Q: What does r²SCAN give for WRhPt4 (Pmmm)?
A: The elastic stiffness constant C44 is 154 GPa, the elastic stiffness constant C55 is 89.5 GPa and the elastic stiffness constant C66 is 153 GPa.

Q: What does r²SCAN give for ZrFeSi2 (Cmce)?
A: The elastic stiffness constant C11 is 288 GPa, the elastic stiffness constant C12 is 45.2 GPa, the elastic stiffness constant C13 is 67.4 GPa, the elastic stiffness constant C22 is 278 GPa, the elastic stiffness constant C23 is 72.7 GPa and the elastic stiffness constant C33 is 333 GPa.

Task: estimate the r²SCAN result for ZnPd2MgSr2 (Ibam).
Answer: elastic stiffness constant C44 27.1 GPa, elastic stiffness constant C55 21.7 GPa and elastic stiffness constant C66 28.1 GPa

Q: What does r²SCAN give for V5Se2S6 (C2/m)?
A: The elastic stiffness constant C46 is 5.7 GPa.

Task: estimate the r²SCAN result for mercuric sulfate (HgSO4) (Pmn21).
Answer: elastic stiffness constant C11 164 GPa, elastic stiffness constant C12 60.8 GPa, elastic stiffness constant C13 69.1 GPa, elastic stiffness constant C22 86.4 GPa, elastic stiffness constant C23 41.8 GPa and elastic stiffness constant C33 93.9 GPa

Task: estimate the r²SCAN result for Ga7ZnLa2 (P-4m2).
Answer: elastic stiffness constant C11 96.8 GPa, elastic stiffness constant C12 63.3 GPa, elastic stiffness constant C13 59.4 GPa, elastic stiffness constant C33 125 GPa, elastic stiffness constant C44 53.9 GPa and elastic stiffness constant C66 41.6 GPa

Q: What does r2SCAN+U give for Mn3CrSn2(PO4)6 (P1)?
A: The elastic stiffness constant C24 is -13.9 GPa, the elastic stiffness constant C25 is -6.2 GPa, the elastic stiffness constant C26 is -15.6 GPa, the elastic stiffness constant C34 is -5.9 GPa, the elastic stiffness constant C35 is -2.2 GPa and the elastic stiffness constant C36 is -15.7 GPa.

Task: estimate the r2SCAN+rVV10 result for SnIn2GeTe4 (P2/m).
Answer: elastic stiffness constant C46 10.3 GPa

Task: estimate the r2SCAN+U result for Ni4Mo4O17(O2) (P1).
Answer: elastic stiffness constant C24 -1.2 GPa, elastic stiffness constant C25 8.7 GPa, elastic stiffness constant C26 17.0 GPa, elastic stiffness constant C34 -4.0 GPa, elastic stiffness constant C35 7.4 GPa and elastic stiffness constant C36 0.3 GPa

Q: What does r²SCAN give for barium hafnium sulfide (BaHfS3) (Pnma)?
A: The elastic stiffness constant C11 is 124 GPa, the elastic stiffness constant C12 is 44.0 GPa, the elastic stiffness constant C13 is 63.8 GPa, the elastic stiffness constant C22 is 145 GPa, the elastic stiffness constant C23 is 58.2 GPa and the elastic stiffness constant C33 is 117 GPa.

Task: estimate the r²SCAN result for In2Ca8Ge (C2/m).
Answer: elastic stiffness constant C44 27.1 GPa, elastic stiffness constant C55 13.2 GPa, elastic stiffness constant C66 24.7 GPa, elastic stiffness constant C15 -8.9 GPa, elastic stiffness constant C25 2.3 GPa and elastic stiffness constant C35 0.2 GPa

Task: estimate the r²SCAN result for CaZn2As2O8 (P-1).
Answer: elastic stiffness constant C44 25.3 GPa, elastic stiffness constant C55 34.4 GPa, elastic stiffness constant C66 31.5 GPa, elastic stiffness constant C14 -14.2 GPa, elastic stiffness constant C15 2.5 GPa and elastic stiffness constant C16 -5.7 GPa

Task: estimate the r²SCAN result for Al6GaAu2 (Immm).
Answer: elastic stiffness constant C44 77.3 GPa, elastic stiffness constant C55 38.7 GPa and elastic stiffness constant C66 77.2 GPa

Q: What does r²SCAN give for In2Pd3Nb (P4/mmm)?
A: The elastic stiffness constant C11 is 200 GPa, the elastic stiffness constant C12 is 124 GPa, the elastic stiffness constant C13 is 137 GPa, the elastic stiffness constant C33 is 195 GPa, the elastic stiffness constant C44 is 73.7 GPa and the elastic stiffness constant C66 is 46.4 GPa.

Task: estimate the r²SCAN result for MgIr3S6O24 (R3).
Answer: elastic stiffness constant C11 107 GPa, elastic stiffness constant C12 35.4 GPa, elastic stiffness constant C13 53.6 GPa, elastic stiffness constant C33 109 GPa, elastic stiffness constant C44 54.6 GPa and elastic stiffness constant C14 -7.4 GPa

Task: estimate the r2SCAN+U result for CsFe2P5O16 (Pc).
Answer: elastic stiffness constant C46 -3.6 GPa

Task: estimate the r2SCAN+rVV10 result for LiSn(NH2)3 (P21/c).
Answer: elastic stiffness constant C46 -2.8 GPa

Task: estimate the r2SCAN+rVV10 result for C5H16NO5P (P-1).
Answer: elastic stiffness constant C44 8.8 GPa, elastic stiffness constant C55 4.2 GPa, elastic stiffness constant C66 3.5 GPa, elastic stiffness constant C14 1.3 GPa, elastic stiffness constant C15 0.4 GPa and elastic stiffness constant C16 -0.7 GPa

Q: What does r²SCAN give for ScSe2 (C2/m)?
A: The elastic stiffness constant C11 is 62.1 GPa, the elastic stiffness constant C12 is 20.4 GPa, the elastic stiffness constant C13 is 20.4 GPa, the elastic stiffness constant C22 is 96.4 GPa, the elastic stiffness constant C23 is 17.6 GPa and the elastic stiffness constant C33 is 155 GPa.

Task: estimate the r2SCAN+rVV10 result for C6H12MnN8O4 (P-1).
Answer: elastic stiffness constant C11 34.1 GPa, elastic stiffness constant C12 14.8 GPa, elastic stiffness constant C13 9.2 GPa, elastic stiffness constant C22 24.0 GPa, elastic stiffness constant C23 19.4 GPa and elastic stiffness constant C33 38.0 GPa

Q: What does r²SCAN give for PtIrMoTa (Pmmm)?
A: The elastic stiffness constant C44 is 194 GPa, the elastic stiffness constant C55 is 204 GPa and the elastic stiffness constant C66 is 249 GPa.

Q: What does r2SCAN+rVV10 give for SbF3 (Pnma)?
A: The elastic stiffness constant C44 is 13.0 GPa, the elastic stiffness constant C55 is 15.5 GPa and the elastic stiffness constant C66 is 12.8 GPa.

Task: estimate the r²SCAN result for Zn3Au2Ba (C2/m).
Answer: elastic stiffness constant C11 89.0 GPa, elastic stiffness constant C12 49.3 GPa, elastic stiffness constant C13 56.6 GPa, elastic stiffness constant C22 103 GPa, elastic stiffness constant C23 35.9 GPa and elastic stiffness constant C33 76.7 GPa

Task: estimate the r²SCAN result for BaMg2Al (Cmcm).
Answer: elastic stiffness constant C44 11.4 GPa, elastic stiffness constant C55 35.5 GPa and elastic stiffness constant C66 17.4 GPa